[HSE03] tetragonal NaLaTi2O6 (sodium lanthanum titanate) (P4/mmm): calculated band gap = 3.1 eV
[r2SCAN] tetragonal NiZnC4N4 (P4_2/mcm), pressurized to 3 GPa: V/N = 16 A^3/atom
[PBEsol] trigonal Hf2Ni4ZnGa (P-3m1), ε_[1-100] = +0.8%, uniaxial: reflectivity R(λ = 589 nm) = 47.45 %, refractive index n (λ = 589 nm) = 2.705, extinction coefficient at 589 nm = 2.620, refractive index n (λ = 193 nm) = 1.366, extinction coefficient at 193 nm = 2.254
[MACE-MPA-0 (machine-learned potential)] trigonal Pb2BO3Br (P321): lowest zone-centre optic mode frequency (negative when imaginary) = 54.66 1/cm
[BLYP] Pb2MgZnTe4 (Pmmm): density of states within about 0.2 eV of the Fermi energy = 0.226 states/eV per atom
[mBEEF] monoclinic Rb4RuO4 (C2/m) (remark: doubtful: it includes the strain energy of another functional's geometry): E_f = -1.4 eV atom⁻¹
[RPA@r2SCAN] γ-MoNi3: E_f = -0.1 eV atom⁻¹
[HSE06] orthorhombic Bi2S2Te (Immm): V/N = 32 A^3/atom